Computed values

Calculations on MgMnSiO5 [P-1] with r2SCAN+U yield a rms displacement at 298 K (Mg, a) of 0.083 Å, a rms displacement at 298 K (Mg, b) of 0.077 Å, a rms displacement at 298 K (Mg, c) of 0.162 Å, a rms displacement at 298 K (Mn, a) of 0.055 Å, a rms displacement at 298 K (Mn, b) of 0.055 Å and a rms displacement at 298 K (Mn, c) of 0.052 Å. With r2SCAN meta-GGA, we obtain for Rb3CoO2 [Pnma] a rms displacement at 298 K (Rb, a) of 0.158 Å, a rms displacement at 298 K (Rb, b) of 0.202 Å, a rms displacement at 298 K (Rb, c) of 0.167 Å, a rms displacement at 298 K (Co, a) of 0.124 Å, a rms displacement at 298 K (Co, b) of 0.134 Å and a rms displacement at 298 K (Co, c) of 0.130 Å. Calculations on MgScCrS$_4$ [Imma, no. 74] with r2SCAN meta-GGA yield a rms displacement at 298 K (Cr, a) of 0.079 Å, a rms displacement at 298 K (Cr, b) of 0.084 Å, a rms displacement at 298 K (Cr, c) of 0.082 Å, a rms displacement at 298 K (S, a) of 0.087 Å, a rms displacement at 298 K (S, b) of 0.091 Å and a rms displacement at 298 K (S, c) of 0.089 Å. With r2SCAN meta-GGA, we obtain for Cu$_2$GeO$_3$ [Cc, no. 9] a rms displacement at 298 K (Cu, a) of 0.139 Å, a rms displacement at 298 K (Cu, b) of 0.146 Å, a rms displacement at 298 K (Cu, c) of 0.136 Å, a rms displacement at 298 K (Ge, a) of 0.099 Å, a rms displacement at 298 K (Ge, b) of 0.101 Å and a rms displacement at 298 K (Ge, c) of 0.085 Å. With r2SCAN meta-GGA, we obtain for double perovskite Eu$_2$HoTaO$_6$ a rms displacement at 298 K (Ta, a) of 0.059 Å, a rms displacement at 298 K (Ta, b) of 0.057 Å, a rms displacement at 298 K (Ta, c) of 0.056 Å, a rms displacement at 298 K (O, a) of 0.088 Å, a rms displacement at 298 K (O, b) of 0.089 Å and a rms displacement at 298 K (O, c) of 0.089 Å. With r2SCAN meta-GGA, we obtain for Sr$_2$MnN$_3$ [Cmce, no. 64] a rms displacement at 298 K (Sr, a) of 0.091 Å, a rms displacement at 298 K (Sr, b) of 0.081 Å, a rms displacement at 298 K (Sr, c) of 0.077 Å, a rms displacement at 298 K (Mn, a) of 0.062 Å, a rms displacement at 298 K (Mn, b) of 0.067 Å and a rms displacement at 298 K (Mn, c) of 0.060 Å. Calculations on Y$_2$ZrO$_5$ [Pnma, no. 62] with r2SCAN meta-GGA yield a rms displacement at 298 K (O, a) of 0.071 Å, a rms displacement at 298 K (O, b) of 0.069 Å and a rms displacement at 298 K (O, c) of 0.071 Å. With r2SCAN meta-GGA, we obtain for In$_4$Sb$_2$S$_9$ [P$\bar{3}$c1, no. 165] a rms displacement at 298 K (In, c) of 0.117 Å, a rms displacement at 298 K (In, perpendicular to c) of 0.114 Å, a rms displacement at 298 K (Sb, c) of 0.121 Å, a rms displacement at 298 K (Sb, perpendicular to c) of 0.125 Å, a rms displacement at 298 K (S, c) of 0.117 Å and a rms displacement at 298 K (S, perpendicular to c) of 0.109 Å. With r2SCAN+rVV10, we obtain for SrCaMgAs$_2$ [Cmc2$_1$, no. 36] a rms displacement at 298 K (Sr, a) of 0.099 Å, a rms displacement at 298 K (Sr, b) of 0.095 Å, a rms displacement at 298 K (Sr, c) of 0.139 Å, a rms displacement at 298 K (Ca, a) of 0.096 Å, a rms displacement at 298 K (Ca, b) of 0.113 Å and a rms displacement at 298 K (Ca, c) of 0.090 Å. Calculations on Na3Tl3GeI8 [R-3m] with r2SCAN+rVV10 yield a rms displacement at 298 K (I, c) of 0.174 Å and a rms displacement at 298 K (I, perpendicular to c) of 0.171 Å. Calculations on MoN$_2$ (molybdenum dinitride) [P6$_3$/mmc, no. 194] with r2SCAN meta-GGA yield a rms displacement at 298 K (Mo, c) of 0.035 Å, a rms displacement at 298 K (Mo, perpendicular to c) of 0.039 Å, a rms displacement at 298 K (N, c) of 0.046 Å and a rms displacement at 298 K (N, perpendicular to c) of 0.056 Å. Calculations on CaZnGeO$_4$ [Cmcm, no. 63] with r2SCAN meta-GGA yield a rms displacement at 298 K (Ge, a) of 0.072 Å, a rms displacement at 298 K (Ge, b) of 0.069 Å, a rms displacement at 298 K (Ge, c) of 0.076 Å, a rms displacement at 298 K (O, a) of 0.097 Å, a rms displacement at 298 K (O, b) of 0.084 Å and a rms displacement at 298 K (O, c) of 0.087 Å. With r2SCAN+rVV10, we obtain for Cs$_2$CuCl$_4$ (cesium tetrachlorocuprate) [Pnma, no. 62] a rms displacement at 298 K (Cl, a) of 0.181 Å, a rms displacement at 298 K (Cl, b) of 0.205 Å and a rms displacement at 298 K (Cl, c) of 0.201 Å. With r2SCAN meta-GGA, we obtain for CaBe$_2$P$_2$ [P$\bar{3}$m1, no. 164] a rms displacement at 298 K (Ca, c) of 0.082 Å, a rms displacement at 298 K (Ca, perpendicular to c) of 0.079 Å, a rms displacement at 298 K (Be, c) of 0.091 Å, a rms displacement at 298 K (Be, perpendicular to c) of 0.091 Å, a rms displacement at 298 K (P, c) of 0.072 Å and a rms displacement at 298 K (P, perpendicular to c) of 0.072 Å. Calculations on Cu2ZnSnS4 [P-42c] with r2SCAN meta-GGA yield a rms displacement at 298 K (S, c) of 0.096 Å and a rms displacement at 298 K (S, perpendicular to c) of 0.094 Å. Calculations on Ba$_2$Co(BO$_3$)$_2$ [C2/m, no. 12] with r2SCAN+U yield a rms displacement at 298 K (Ba, a) of 0.078 Å, a rms displacement at 298 K (Ba, b) of 0.081 Å, a rms displacement at 298 K (Ba, c) of 0.105 Å, a rms displacement at 298 K (Co, a) of 0.091 Å, a rms displacement at 298 K (Co, b) of 0.073 Å and a rms displacement at 298 K (Co, c) of 0.087 Å. With r2SCAN meta-GGA, we obtain for Ba$_3$MgRhO$_6$ [R$\bar{3}$c, no. 167] a rms displacement at 298 K (O, c) of 0.086 Å and a rms displacement at 298 K (O, perpendicular to c) of 0.090 Å. Calculations on Li3Ca2USe6 [C2/m] with r2SCAN meta-GGA yield a rms displacement at 298 K (U, a) of 0.086 Å, a rms displacement at 298 K (U, b) of 0.087 Å, a rms displacement at 298 K (U, c) of 0.092 Å, a rms displacement at 298 K (Se, a) of 0.106 Å, a rms displacement at 298 K (Se, b) of 0.107 Å and a rms displacement at 298 K (Se, c) of 0.105 Å. With r2SCAN meta-GGA, we obtain for modderite (cobalt arsenide) a rms displacement at 298 K (Co, a) of 0.063 Å, a rms displacement at 298 K (Co, b) of 0.077 Å, a rms displacement at 298 K (Co, c) of 0.073 Å, a rms displacement at 298 K (As, a) of 0.068 Å, a rms displacement at 298 K (As, b) of 0.063 Å and a rms displacement at 298 K (As, c) of 0.064 Å. With r2SCAN meta-GGA, we obtain for RbScHBP2O9 [P-1] a rms displacement at 298 K (P, a) of 0.071 Å, a rms displacement at 298 K (P, b) of 0.073 Å, a rms displacement at 298 K (P, c) of 0.078 Å, a rms displacement at 298 K (O, a) of 0.097 Å, a rms displacement at 298 K (O, b) of 0.100 Å and a rms displacement at 298 K (O, c) of 0.101 Å. Calculations on Sc$_3$SbTe$_2$ [Immm, no. 71] with r2SCAN+rVV10 yield a rms displacement at 298 K (Te, a) of 0.093 Å, a rms displacement at 298 K (Te, b) of 0.091 Å and a rms displacement at 298 K (Te, c) of 0.091 Å. With r2SCAN meta-GGA, we obtain for CrV$_3$Se$_6$ [P$\bar{1}$, no. 2] a rms displacement at 298 K (Cr, a) of 0.088 Å, a rms displacement at 298 K (Cr, b) of 0.087 Å, a rms displacement at 298 K (Cr, c) of 0.086 Å, a rms displacement at 298 K (V, a) of 0.098 Å, a rms displacement at 298 K (V, b) of 0.104 Å and a rms displacement at 298 K (V, c) of 0.095 Å. Calculations on Er4YAl15 [R-3m] with r2SCAN meta-GGA yield a rms displacement at 298 K (Er, c) of 0.063 Å, a rms displacement at 298 K (Er, perpendicular to c) of 0.064 Å, a rms displacement at 298 K (Y, c) of 0.082 Å, a rms displacement at 298 K (Y, perpendicular to c) of 0.062 Å, a rms displacement at 298 K (Al, c) of 0.082 Å and a rms displacement at 298 K (Al, perpendicular to c) of 0.086 Å.